DFT results

Within LAK, Ag2InGaTe4 [I-4] (remark: doubtful: it includes the strain energy of another functional's geometry) is found to have an energy of mixing from AgInTe2 and AgGaTe2 in the I-42d structure of 1.556 meV/atom.